When orthorhombic BaCuInSe3 (Cmcm) is calculated with r2SCAN+rVV10, the first-neighbor distance r(Cu–Se) is 2.46 Å, the first-neighbor distance r(In–Se) is 2.78 Å and the first-neighbor distance r(Ba–Se) is 3.25 Å.
We ran r2SCAN meta-GGA on Ti3Mo3Sb2 (R32) and found that its first-neighbor distance r(Ti–Mo) is 2.55 Å and its first-neighbor distance r(Ti–Sb) is 2.83 Å.
When SrMgNiZn2 (Imm2) is calculated with r2SCAN meta-GGA, the first-neighbor distance r(Ni–Zn) is 2.42 Å, the first-neighbor distance r(Mg–Ni) is 2.58 Å and the first-neighbor distance r(Sr–Zn) is 3.23 Å.
We ran r2SCAN+rVV10 on triclinic KLaVS$_4$ (No. 2) and found that its first-neighbor distance r(V–S) is 2.17 Å, its first-neighbor distance r(La–S) is 2.92 Å and its first-neighbor distance r(K–S) is 3.21 Å.
We ran r2SCAN+rVV10 on KSrCuI4 (P21/m) and found that its first-neighbor distance r(Cu–I) is 2.59 Å, its first-neighbor distance r(Sr–I) is 3.24 Å and its first-neighbor distance r(K–I) is 3.44 Å.
When NaNS2O4F2 (P21/c) is calculated with r2SCAN meta-GGA, the first-neighbor distance r(S–O) is 1.42 Å, the first-neighbor distance r(N–S) is 1.57 Å, the first-neighbor distance r(S–F) is 1.57 Å and the first-neighbor distance r(Na–O) is 2.29 Å.
When monoclinic Y$_8$Ni$_2$Ru (No. 12) is calculated with r2SCAN meta-GGA, the first-neighbor distance r(Y–Ni) is 2.64 Å and the first-neighbor distance r(Y–Ru) is 2.91 Å.
When NH4CuCl3 (P-4m2) is calculated with r2SCAN+U, the first-neighbor distance r(N–H) is 1.03 Å, the first-neighbor distance r(Cu–Cl) is 2.34 Å and the first-neighbor distance r(H–Cl) is 2.36 Å.
We ran r2SCAN meta-GGA on monoclinic LaRhIn (No. 12) and found that its first-neighbor distance r(La–Rh) is 2.69 Å and its first-neighbor distance r(Rh–In) is 2.74 Å.
We ran r2SCAN meta-GGA on monoclinic Sr$_2$CoPN (No. 11) and found that its first-neighbor distance r(Co–N) is 1.76 Å, its first-neighbor distance r(Co–P) is 2.28 Å and its first-neighbor distance r(Sr–N) is 2.55 Å.
We ran r2SCAN+U on orthorhombic CuCr$_2$PuO$_8$ (No. 65) and found that its first-neighbor distance r(Cr–O) is 1.87 Å, its first-neighbor distance r(Cu–O) is 1.97 Å and its first-neighbor distance r(Pu–O) is 2.05 Å.
When tetragonal Ba$_4$InTe$_5$ (No. 79) is calculated with r2SCAN+rVV10, the first-neighbor distance r(In–Te) is 2.96 Å and the first-neighbor distance r(Ba–Te) is 3.45 Å.